First-principles data

r²SCAN predicts that a near-interface dangling-bond defect on a Si atom bonded to three O atoms, in SiO₂ on (001) silicon (model 3) (3.6 Å into the amorphous SiO2 from interface 2, total charge 0, reaction: Si• + HF → Si-F + H) (remark: one path at one site in one model; the released atom ends up bonded, not free; not checked against measurements) has an energy of the reaction-path starting point relative to the neutral dangling bond and HF at infinite separation of -0.46 eV, an apparent activation energy relative to the separated neutral dangling bond and gas-phase HF of 0.55 eV and a ΔE(∞), reactants and products each at infinite separation of -1.05 eV.

r²SCAN+rVV10 predicts that a Si dangling bond (backed by three Si, a centre of the Pb family) near the interface of SiO₂ on biaxially strained Si₀.₇₅Ge₀.₂₅(110) (in-plane lattice constant of Si) (0.9 Å into the Si0.75Ge0.25 from interface 1, total charge 0, reaction: Si• + HF → Si-F + H) (remark: one path at one site in one model; the released atom ends up bonded, not free; not checked against measurements) has an energy of the reaction-path starting point relative to the neutral dangling bond and HF at infinite separation of -0.23 eV, an apparent activation energy relative to the separated neutral dangling bond and gas-phase HF of 0.80 eV, a formation energy of the final state from the neutral dangling bond and gas-phase HF of -0.37 eV and a ΔE(∞), reactants and products each at infinite separation of 0.18 eV.

HISS gives a Ga DB (As_2O back-bonded) near Al₂O₃/GaAs(001) with Ga termination (0.8 Å into the GaAs from interface 1, the upper cation-terminated (001) face of GaAs against Al2O3, total charge 0, reaction: Ga• + HF → Ga-F + H) (remark: one path at one site in one model; the released atom ends up bonded, not free; an end point may not be fully relaxed; not checked against measurements) an energy of the reaction-path starting point relative to the neutral dangling bond and HF at infinite separation of 0.07 eV, an apparent activation energy relative to the separated neutral dangling bond and gas-phase HF of 0.11 eV, a formation energy of the final state from the neutral dangling bond and gas-phase HF of -1.03 eV and a ΔE(∞), reactants and products each at infinite separation of 0.02 eV.

HISS gives a C dangling bond (backed by three Si) near the interface of SiO2 on the polar faces of 4H-SiC (0.8 Å into the 4H-SiC from interface 2, the C face, (000-1), of 4H-SiC against SiO2, total charge 0, reaction: C• + HF → C-F + H) (remark: one path at one site in one model; not checked against measurements) an energy of the reaction-path starting point relative to the neutral dangling bond and HF at infinite separation of 0.64 eV, an apparent activation energy relative to the separated neutral dangling bond and gas-phase HF of 3.54 eV, a formation energy of the final state from the neutral dangling bond and gas-phase HF of 2.26 eV and a ΔE(∞), reactants and products each at infinite separation of 2.19 eV.

HSE predicts that Si dangling bond with two Si and one O back bonds near the Si(001)/Al₂O₃ interface (0.6 Å into the Si from interface 1, the upper (001) face of Si against Al2O3, total charge 0, reaction: Si• + HF → Si-F + H) (remark: one path at one site in one model; the released atom ends up bonded, not free; not checked against measurements) has an energy of the reaction-path starting point relative to the neutral dangling bond and HF at infinite separation of -0.43 eV, a formation energy of the final state from the neutral dangling bond and gas-phase HF of -0.61 eV and a ΔE(∞), reactants and products each at infinite separation of 0.18 eV.